Computed values

When a surface O atom (bonded to H and Si, and to Hf of the adsorbate; level with the adsorbate-free surface's top heavy atom; one of 2 alike) beside the adsorbed product of the step O-H* + HfCl4 → O-HfCl3* + HCl on OH-covered 4H-SiC (0001) face (one OH per topmost silicon atom) (coverage = 1.02/nm2) is calculated with r2SCAN on r2SCAN+rVV10 geometries (remark: an idealized termination; the product may have lower forms), the O Bader charge (ground state) is -1.49 e, the Bader charge of O with the core hole (hole charge included) is -0.91 e and the spread of the O 1s initial-state shifts across like atoms (highest minus lowest) is 0.15 eV.

We ran r2SCAN+rVV10 on a Ta atom (bonded to 5 Cl, and to O of the surface) of intact adsorbed TaCl5 on α-cristobalite SiO2(101) surface with 4.9 single silanol groups per nm² (coverage = 0.61/nm2) and found that its d_min(Ta–Cl) is 2.25 Å, its largest bonded Ta–Cl distance is 2.36 Å, its length of the Ta-O bond to the substrate is 2.27 Å and its z coordinate relative to the highest non-hydrogen atom of the slab without adsorbate is 1.9 Å.